DFT results

AlB2N2As [Imm2]; HSE06 hybrid DFT (remark: doubtful: it includes the strain energy of another functional's geometry); formation energy per atom -0.52 eV per atom
C12H4F4I2O2 [P-1]; HSE06+D3(BJ) (remark: doubtful: it includes the strain energy of another functional's geometry); formation energy per atom -0.36 eV per atom
PbMg7S6Se2 [P3m1]; DFT-LDA (remark: doubtful: it includes the strain energy of another functional's geometry); formation energy per atom -1.28 eV per atom
BaVO3 [P-3m1]; r2SCAN meta-GGA; formation energy per atom -2.95 eV per atom
SrAuBi [P4/nmm]; WC (remark: doubtful: it includes the strain energy of another functional's geometry); formation energy per atom -0.65 eV per atom
PtSi2 [C2/m]; MS-B86bl (remark: doubtful: it includes the strain energy of another functional's geometry); formation energy per atom -0.35 eV per atom
YIr2Ge2 [P4/nmm]; r2SCAN meta-GGA; formation energy per atom -0.84 eV per atom
NiWAs2 [P63/mmc]; DFT-LDA; formation energy per atom -0.20 eV per atom
InScBrI3 [P1]; rVV10 (remark: doubtful: it relaxed to a cell whose proportions differ from the given one's by over 8%); formation energy per atom -1.32 eV per atom
trüstedtite (trinickel tetraselenide); r2SCAN meta-GGA; formation energy per atom -0.36 eV per atom
BaMnSb [P4/nmm]; GGA-PBEsol (remark: not the ground state); formation energy per atom -0.38 eV per atom
ordered Hf0.5Zr0.5O2 [Cmmm]; r2SCAN meta-GGA; formation energy per atom -3.81 eV per atom
ordered SnZnSe0.25S0.25Te1.5 [P-1]; PET-MAD-S 1.6 (machine-learned potential); formation energy per atom -0.29 eV per atom
wurtzite-stannite Cu2CdSiSe4; r2SCAN meta-GGA; formation energy per atom -0.48 eV per atom
Na2PbI4 [Imma], Imma order with 62% unlike pairs; HSE06 hybrid DFT; formation energy per atom -1.13 eV per atom
HfMoS2Te2 [P-6m2]; r2SCAN+rVV10; formation energy per atom -0.98 eV per atom
ordered Sn0.625Ge0.375O [I4mm]; GGA-PBEsol; formation energy per atom -1.28 eV per atom
Hf4RuRh [P4/mmm]; r2SCAN meta-GGA; formation energy per atom -0.60 eV per atom
InCdGaF6 [P312]; SCAN (remark: doubtful: it includes the strain energy of another functional's geometry); formation energy per atom -2.45 eV per atom
Lu4Sn3PbO14 [R-3m]; HSE06 hybrid DFT; formation energy per atom -2.53 eV per atom
ordered Cu2ZnSi0.5Ge0.5S4 [Amm2]; MS1 (remark: doubtful: it includes the strain energy of another functional's geometry); formation energy per atom -0.47 eV per atom
TaCr3Al2C2 [P3m1]; SevenNet-l3i5 (machine-learned potential); formation energy per atom -0.28 eV per atom
copper(I) tetrabromoaluminate [I-4]; r2SCAN meta-GGA; formation energy per atom -1.12 eV per atom
Cs3SeO4F [I4/mcm]; vdW-DF2 (remark: doubtful: it includes the strain energy of another functional's geometry); formation energy per atom -1.85 eV per atom
PbSi4 [Imm2]; HSE06 hybrid DFT (remark: doubtful: it includes the strain energy of another functional's geometry); formation energy per atom 0.24 eV per atom
Pd3Pt9Al4 [Amm2]; SevenNet-l3i5 (machine-learned potential); formation energy per atom -0.70 eV per atom
LiO [Fm-3m]; r2SCAN meta-GGA; formation energy per atom -1.01 eV per atom [experiment: Li2O2 (P63/mmc): formation enthalpy -151.7 kcal/mol (298 K)]
SrLaAgSTe2 [Cmcm]; GGA-PBEsol; formation energy per atom -1.40 eV per atom
YbRuO3 [Pnma]; GGA-PBEsol (remark: doubtful); formation energy per atom -2.04 eV per atom
Zr2Fe2Cu [C2/c]; r2SCAN+rVV10 (remark: doubtful: it includes the strain energy of another functional's geometry); formation energy per atom 0.14 eV per atom
PbSnSeTe [P4mm]; r2SCAN meta-GGA; formation energy per atom -0.44 eV per atom
Co7Ge [Fm-3m]; GGA-PBEsol; formation energy per atom -0.02 eV per atom